monoclinic Bi2Se3S (Cm, no. 8) by r²SCAN+D3(BJ) → hole mass (harmonic mean over directions) 0.287 m_e
BiSbSeTe2, 2D form by PET-OMAD-S (machine-learned potential) → mean in-plane Young's modulus of the sheet 43.12 N/m
tetragonal SrFe2Se4 (I4/m, no. 87), (001)-plane biaxial strain: +2.4% by v2-sregTM → net magnetic moment 0.68 μB/atom
orthorhombic MoNiAg2Al6 (Amm2, no. 38) by PET-OMat-S (machine-learned potential) → lowest optical phonon at the zone centre (negative if imaginary) -43.47 cm⁻¹
Sr3C (Cmme), at 1.5 GPa by HSE06 → density of states within about 0.2 eV of the Fermi level 0.696 states/eV per atom
Cr2NbVO8 (Pmmm) by LDA → net magnetic moment 0.49 μB/atom
C14H12Cl6Si2 (P-1), at 1 GPa by LDA → mean electron effective mass 1.90 m_e
orthorhombic TaCr5 (Cmmm, no. 65) by HISS → density of states within about 0.2 eV of the Fermi level 0.402 states/eV per atom